Simulation summary

Mg₂CdCuZn₄O₈ (Pm, no. 6) / LDA / magnetic moment 0.06 Bohr magnetons per atom
(112̄0) GdInN₂ surface (R3̄m, no. 166), slab thickness = 5.2 Å / HSE06+D3(BJ) / magnetic moment 1.75 Bohr magnetons per atom
beta-Co / LDA / magnetic moment 1.53 Bohr magnetons per atom; vs lab value: saturation moment per atom = 1.7 μB (fcc, bulk phase value)
(001) PtNi₂ surface (Immm, no. 71), slab thickness = 15.5 Å / PBE / magnetic moment 0.58 Bohr magnetons per atom
Ba₂LaRuO₆ (R3̄, no. 148) / PBEsol / magnetic moment 0.30 Bohr magnetons per atom
NiAl, (110) slab, thickness ~12 Å, Fe replacing the outermost Al atoms / vdW-DF / magnetic moment 0.59 Bohr magnetons per atom
CoFe, (110) slab, thickness ~8 Å, Pt replacing the outermost Fe atoms / LDA / magnetic moment 1.63 Bohr magnetons per atom
Ba₃EuO₄ (Pm3̄m, no. 221) / PBE / magnetic moment 0.87 Bohr magnetons per atom
MnBi2Te4 (R-3m) / PBEsol / magnetic moment 0.71 Bohr magnetons per atom
(101̄0) L11 CoPt surface (R3̄m, no. 166), slab thickness = 6.2 Å / PBE / magnetic moment 1.15 Bohr magnetons per atom
(112̄0) FePd surface (R3̄m, no. 166), slab thickness = 8.0 Å / PBEsol / magnetic moment 1.63 Bohr magnetons per atom
(110) MnCo₂Ni surface (Pmm2, no. 25), slab thickness = 6.1 Å / PBE / magnetic moment 1.89 Bohr magnetons per atom
(110) CsCl-type NiMn surface, slab thickness = 12.2 Å / PBE / magnetic moment 2.16 Bohr magnetons per atom
(001) VCr₂O₆ surface (P4₂/mnm, no. 136), slab thickness = 4.3 Å / PBEsol / magnetic moment 0.56 Bohr magnetons per atom
(110) L10 NiPd surface, slab thickness = 9.6 Å / PBE / magnetic moment 0.58 Bohr magnetons per atom
CoSi, (110) slab, with a thickness of about 10 Å / WC / magnetic moment 0.20 Bohr magnetons per atom
(112̄0) CoCu surface (P6̄m2, no. 187), slab thickness = 6.1 Å / PBEsol / magnetic moment 0.87 Bohr magnetons per atom
(112̄0) Ru₂RhCo₂ surface (R3m, no. 160), slab thickness = 5.2 Å / PBEsol / magnetic moment 0.64 Bohr magnetons per atom
Fe₃Ni₂, (0001) slab, approximately 8 Å thick, {111} in cubic notation, with ruthenium replacing the outermost iron / PBEsol / magnetic moment 1.80 Bohr magnetons per atom
MnFe₂ (P3̄m1, no. 164) / r2SCAN / magnetic moment 1.90 Bohr magnetons per atom
MnReSb₈ (P1, no. 1) / r2SCAN / magnetic moment 0.24 Bohr magnetons per atom
(101̄0) CoPd surface (R3̄m, no. 166), slab thickness = 4.6 Å / PBE / magnetic moment 1.14 Bohr magnetons per atom
(100) Cu2Sb-type Fe₂As surface, slab thickness = 5.5 Å / LDA / magnetic moment 1.56 Bohr magnetons per atom
CeMn2Ge2 (I4/mmm), (100) surface, 3.9 Å film / PBEsol (remark: doubtful) / magnetic moment 0.86 Bohr magnetons per atom